Computed values

HSE run on Ag₂SnTe₄Zn (space group I-4), Li at the Zn position (LiZn) finished: transition level above valence band (0/-1) = 0.04 eV, transition level below conduction band (0/-1) = 0.84 eV
r²SCAN with HSE06 band edges run on BeCdP₄Si₂ (space group I-4), P monovacancy (VP) finished: transition level above valence band (+1/0) = 0.72 eV, transition level below conduction band (+1/0) = 1.33 eV, transition level above valence band (0/-1) = 1.27 eV, transition level below conduction band (0/-1) = 0.78 eV